First-principles data

| compound | space group | system | functional | work function [eV] |
|---|---|---|---|---|
| tetragonal Ga2 Ni1 V1(110) | P4/mmm | 3.8 Å film | r²SCAN | 4.47 |